Q: What does r²SCAN give for Y2Sc2In2GaN7 [Imm2]?
A: The mean high-frequency relative permittivity is 8.668 and the direction-averaged n(0) is 2.944.

Task: estimate the PBEsol+D3(BJ) result for ordered AlAs0.5P0.5 [P-4m2] (remark: doubtful).
Answer: mean high-frequency relative permittivity 8.829 and direction-averaged n(0) 2.971

Q: What does GGA-PBE give for TiGeSi2N4O2 [P1]?
A: The mean high-frequency relative permittivity is 4.280 and the direction-averaged n(0) is 2.069.

Task: estimate the GGA-PBEsol result for ZnCdGeSiO6 [R3].
Answer: mean high-frequency relative permittivity 4.261, direction-averaged n(0) 2.064 and Δn (ne − no) 0.010